Calculated properties

An Au atom occupying a W lattice site in hexagonal WC (1 of 18 replaced) was studied in GGA-PBEsol, where its substitution energy equals 5.63 eV.
Within r²SCAN, the (100) facet of LuVO3 perovskite (5.5 Å thick film) is found to have an EA of 3.05 eV.